HfTa2Nb3N6 in Cm
functional: DFT (PBE)
remark: doubtful: the cell and its end members may not have kept one structure
formation energy referenced to the C2/m phases of HfNb5N6 and HfTa5N6: -6.557 meV per atom

HfTa3Nb2N6 in Cm
functional: SevenNet-0 (machine-learned potential)
remark: doubtful: the cell and its end members may not have kept one structure
formation energy referenced to the C2/m phases of HfNb5N6 and HfTa5N6: -6.254 meV per atom